{"formula": "freestanding (101)-oriented ZrO2 thin film 8 cation layers thick, cut from the ferroelectric orthorhombic Pca2_1 phase", "case": "polar axis: c, cell: 1x2 (74 Å²), positive face: F⁻ added, negative face: F replaces O, 3 of each per cell", "xc": "r²SCAN on r²SCAN+rVV10 geometries", "remark": "not checked against measurements", "difference in vacuum energy level, positively poled face minus negatively poled face [eV]": 0.15}
{"formula": "bare NiSi(010), in the setting Pnma, whose b is the shortest axis", "case": "O atom (bonded to C; one of 2 alike) of intact adsorbed CoCp(CO)2, coverage 0.89 per nm²", "xc": "PBEsol ΔSCF on r²SCAN+rVV10 geometries", "remark": "not checked against measurements; the thin slab distorts; the surface is metastable, as it has a lower form; partly dissociated, with a bond stretched by over 18%", "ΔEB(O 1s) + Φ(adsorbate-free surface), relative to gaseous (C5H5)Co(CO)2, O bonded to C [eV]": -2.52}
{"formula": "a bilayer of α-In2Se3-type In2Te3 (fourfold side down) on α-In2Se3-type In2Te3 (fourfold side up) in AcBbA BcCaB stacking", "case": "sites lettered from the bottom, anions in capitals", "xc": "LDA", "remark": "not checked against measurements; a layer's own planes slip at some shifts, so it may keep its form only by symmetry", "vertical distance between the nearest atomic planes of adjacent layers [Å]": 3.074, "Δφ (electrostatic potential in vacuum, above minus below) [mV]": -51.9, "rigid-layer shear mode frequency [1/cm]": 12.4, "interlayer breathing mode frequency in the rigid-layer approximation [1/cm]": 20.0, "atom-averaged electrostatic potential of the upper layer minus that of the lower layer [mV]": -55.0}
{"formula": "the reaction MoCl5(g) + 13/3 SiH3Cl(g) → MoSi2(s) + 7/3 SiCl4(g) + 13/2 H2(g)", "xc": "RPBE//rev-vdW-DF2", "remark": "this method missed its lab check, putting depositions too far uphill", "reaction energy without zero-point or thermal corrections [eV]": -4.37, "ΔrG at 200 °C, pi = 1 bar for every gas [eV]": -5.78, "ΔrG at 300 °C, pi = 1 bar for every gas [eV]": -6.03, "ΔrG at 400 °C, pi = 1 bar for every gas [eV]": -6.28}
{"formula": "N out-diffusion at the stepped Rh(211) surface", "case": "N adlayer at 5.6 at./nm² (4 at./cell), only the most weakly held atom starting below the surface, from its energetically preferred site within a depth of 2.15 Å to its preferred surface site", "xc": "RPBE on rescaled rev-vdW-DF2 geometries", "remark": "not checked against measurements", "energy barrier for the entire pathway, neglecting zero-point vibrational energy [eV]": 0.21}
{"formula": "HfZrO4", "sg": "No. 7", "case": "substitutional silicon on the hafnium site complexed with substitutional scandium on the hafnium site (SiHf–ScHf), polar orthorhombic phase, Hf and Zr in alternate (001) planes, charge -1, C1 symmetry, atom: the defect's Si, with 4 O as neighbours", "xc": "r2SCAN", "remark": "the structure may be metastable in r2SCAN", "largest eigenvalue of the on-site force-constant matrix (all other atoms held fixed) [eV/Å²]": 40.7, "self-force constant along the middle principal axis with the rest of the lattice frozen [eV/Å²]": 36.4, "lowest eigenvalue of the single-atom Hessian (all other atoms frozen) [eV/Å²]": 26.0}
{"formula": "Al3Li", "sg": "No. 221", "case": "V_Al–V_Li complex", "xc": "RPBE", "remark": "not checked against measurements; its lowest form is 2 × Li vacancy plus Li on Al's site", "pair binding energy for 2 × Li vacancy and Li on Al's site (isolated defects minus complex) [eV]": -0.02}
{"formula": "NH3 adlayer on Al-terminated D0_23 ZrAl3(110)", "case": "A = 1.47 nm²", "xc": "rev-vdW-DF2", "remark": "not checked against measurements", "mean adsorption energy per adsorbate at 0.7 per nm² (negative values mean binding) [eV]": -0.93, "mean adsorption energy per adsorbate at 2.7 per nm² (negative values mean binding) [eV]": -0.78, "mean adsorption energy per adsorbate at 4.1 per nm² (negative values mean binding) [eV]": -0.70, "mean adsorption energy per adsorbate at 5.4 per nm² (negative values mean binding) [eV]": -0.58, "mean adsorption energy per adsorbate at 6.1 per nm² (negative values mean binding) [eV]": -0.54}
{"formula": "GaMe3 adsorbed on bare tetragonal SrTiO3(001), SrO-ended", "case": "molecularly adsorbed at 0.83 per nm²", "xc": "r²SCAN+rVV10", "remark": "the real surface's reconstruction is left out", "adsorption-induced deformation energy of the surface [eV]": 0.23, "molecular deformation energy on adsorption [eV]": 0.66, "interaction energy between the deformed adsorbate and the deformed surface [eV]": -3.25, "non-local van der Waals contribution to the adsorption energy [eV]": -0.39}
{"formula": "fluorinated α-Al2O3(0001), with 15.3 F per nm²", "case": "reaction Al(OiPr)2* + F* → Al vacancy + AlF(OiPr)2(g) at a top Al atom (originally bonded to 3 O and 3 F), 1.37 nm² cell", "xc": "r²SCAN+rVV10", "remark": "not checked against measurements; a state may be metastable", "etch product desorption energy [eV]": 4.58}
{"formula": "(La, V) co-doped monoclinic HfO2 (P21/c) with 3.12% La and 3.12% V on the cation sites", "case": "fully relaxed Hf30LaVO64 supercell, one special quasi-random structure", "xc": "r2SCAN", "remark": "not checked against measurements", "shortest edge length of the pseudo-cubic unit cell [Å]": 5.131, "median of the three pseudocubic lattice parameters [Å]": 5.177, "max(apc, bpc, cpc) [Å]": 5.331}
{"formula": "amorphous Ga2O3", "case": "O atom (bonded to 3 Ga; to 4 Ga without the defect; 2.90 Å from the defect) at an O vacancy (charge +2; the missing O was bonded to 4 Ga; nearest metals Ga at 2.0 Å, Ga at 2.1 Å, Ga at 2.5 Å, Ga at 2.7 Å and Ga at 3.1 Å)", "xc": "LAK on r²SCAN geometries", "remark": "such values missed their lab check; a learned potential made the glass", "C_Q (e²qQ/h) of ¹⁷O [MHz]": 5.10}
{"formula": "GaAs", "case": "substitutional tin on the gallium site complexed with substitutional beryllium on the gallium site (SnGa–BeGa), charge 0, Cs symmetry, local vibrational mode: the 3rd highest of 3", "xc": "r2SCAN", "harmonic frequency [1/cm]": 458, "harmonic frequency calculated in the 64-atom host supercell with one k-point [1/cm]": 448}
{"formula": "4H-SiC", "sg": "No. 186", "case": "substitutional vanadium on the silicon site complexed with substitutional chlorine on the carbon site, on the quasi-cubic site of C and the quasi-cubic site of Si, net spin 3 μB at charge +1 and 2 μB at charge 0", "xc": "HSE06", "remark": "the spin is unsure; depends on the cell's size; such energies were too low in their lab check", "vertical photoluminescence energy for electron capture at charge +1 [eV]": 0.19, "vertical optical transition energy for electron ionization at q = 0 [eV]": 0.93, "Eem for hole capture at q = 0 (vertical, if radiative) [eV]": 2.21, "vertical optical transition energy for hole ionization at q = +1 [eV]": 2.95}
{"formula": "Mg at the [1-10]-tilt Σ11 (332) symmetric grain boundary in fcc Cu", "case": "dopant on Cu site, 3.34 dopant atoms/nm²", "xc": "PBEsol + Landauer transport", "remark": "the same calculation in r2SCAN missed its lab check on pure metals' clean boundaries; may not be converged", "ΔγGB (specific resistance change from the clean GB) [fΩ m²]": -0.005, "Sharvin-corrected specific resistance [fΩ m²]": 0.177, "average electron reflection coefficient [%]": 16.5, "ballistic Landauer conductance per unit area [×10¹⁵ S/m²]": 0.9365}
{"formula": "rutile GeO2", "case": "substitutional tungsten on the germanium site (WGe), 1×10²⁰ defects per cm³ in the +1 charge state, 1 unpaired spin each, without phonon-carrier scattering, isotropic average", "xc": "r²SCAN + T-matrix and Boltzmann transport", "remark": "this method missed its lab check on dopants that give free carriers; the defect's scattering is probably a little low; leaves out scattering by the defect's spin or reorientation", "phonon thermal conductivity at 200 K [W/m-K]": 62.5, "phonon thermal conductivity at 400 K [W/m-K]": 30.0, "phonon thermal conductivity at 600 K [W/m-K]": 19.9}
{"formula": "NH2/NH-bearing β-Si3N4(0001) (6.0 and 6.0 per nm² respectively) after 4.0 exchanges per nm² of NH2 for F", "case": "one impact of a neutral 50 eV Ar atom, normal impact, in-plane distance from the aim point 1.43 Å for F (depth 0.2 Å) and 1.64 Å for H (depth 0.8 Å), sample at 0 K, depths referenced to the topmost host atom, negative outward", "xc": "r²SCAN molecular dynamics", "remark": "one trajectory, not a mean", "ΔE_pot(t = 0.8 fs) [eV]": -0.03, "ΔE_pot(t = 5 fs) [eV]": 0.09, "ΔE_pot(t = 9.2 fs) [eV]": 1.12, "ΔE_pot(t = 13.4 fs) [eV]": 5.09, "ΔE_pot(t = 17.8 fs) [eV]": 10.72, "ΔE_pot(t = 23.7 fs) [eV]": 20.59}
{"formula": "LiF (100)", "case": "ligand transfer F* + Ti(NMe2)4 → NMe2* + TiF(NMe2)3, which hands NMe2 to a top Li atom (originally bonded to 5 F), cell area 1.18 nm²", "xc": "r²SCAN+rVV10", "remark": "this method missed its lab check on barriers; a higher saddle may lie on the way; a lower path may exist; the saddle may be that of another motion", "maximum energy climb along the path through desorption, from any state to a later one [eV]": 2.28}
{"formula": "amorphous indium gallium zinc oxide with an atomic ratio of In:Ga:Zn = 2:1:1", "case": "O atom (neighbours In at 2.08 Å (which has 5 O), In at 2.10 Å (4 O), In at 2.27 Å (4 O), In at 2.30 Å (5 O); 2.69 Å from the defect) at an O vacancy (charge 0; the missing O was bonded to 3 In and 1 Zn; nearest metals Zn at 1.5 Å, In at 2.1 Å, In at 2.1 Å, In at 2.6 Å and In at 3.5 Å)", "xc": "r²SCAN with a full core hole", "remark": "such values missed their lab check; a learned potential made the glass; it may ionize in a larger cell", "O K-edge absorption onset shift relative to the same atom without the defect [eV]": -0.23, "defect-induced shift of the same atom's O K-edge absorption centroid [eV]": -0.13}
{"formula": "bare Nb(110) following nitrogen adsorption, 1.1 × 10¹⁴ cm⁻² N added", "case": "reaction NH3(g) → N(surface) + 3/2 H2(g), cell area 0.92 nm²", "xc": "RPBE//r²SCAN+rVV10", "remark": "r2SCAN+rVV10 missed its lab check", "mean reaction energy between zero coverage and this coverage [eV]": -1.53}
{"formula": "substitutional carbon (C_O) with additional hydrogen near the a-Al2O3/a-InGaZn4O7 heterointerface", "case": "a-InGaZn4O7 side of interface 1, d = 1.9 Å", "xc": "HSE06", "remark": "one site in one model; the passivant doesn't stay bonded at the defect; this method missed its lab check", "Fermi contact term of the C-13 hyperfine interaction on the highest-spin-density atom, charge state +4 [MHz]": -26.4}
{"formula": "Si(100)-(2×1) with F-saturated dimers (1 F on each dimer Si)", "case": "one impact of a neutral 5 eV H atom, 0° incidence (along the normal), aimed 0.1 Å from the top Si atom, passing an F 1.5 Å above the top at 0.59 Å and an Si at the top at 0.10 Å, slab temperature 0 K", "xc": "r²SCAN molecular dynamics", "remark": "one trajectory, not a mean", "largest depth attained by H along the inward normal from the uppermost host atom (negative above it) [Å]": -0.67, "smallest projectile–F internuclear distance during the collision [Å]": 0.80, "smallest projectile–Si internuclear distance during the collision [Å]": 1.13}
{"formula": "a-Y2Si2O7", "case": "one N2 molecule, at one cell's bottleneck, in a ring of 2 Y, 3 Si and 5 O atoms, centred 1.71 Å from the nearest atom of the undisturbed glass, closest contact N to O 2.18 Å", "xc": "r²SCAN+rVV10", "remark": "not checked against measurements; a learned potential made the glass", "permeation activation energy EP (maximum along the most favorable pathway through the glass, measured from the free gas) [eV]": 2.49, "ETS − E_min for diffusion (TS: highest point of the easiest path through the glass, min: lowest-energy site) [eV]": 2.24, "ZPE correction to the permeation barrier [eV]": 0.08}
{"formula": "(2×2) InP(100) capped by P dimers, one H per dimer", "case": "etch step *PH + HCl(g) → Cl (on 2 In) + *PH-H (HCl splitting its H-Cl bond), cell area 1.39 nm²", "xc": "r²SCAN+rVV10", "zero-point energy contribution to the activation energy from the adsorbed state [eV]": -0.06, "ZPE correction to the transition-state energy (vs. separated reactants) [eV]": -0.03, "zero-point energy change upon adsorption prior to reaction [eV]": 0.03, "ΔZPE of reaction (separated reactants → product) [eV]": 0.05}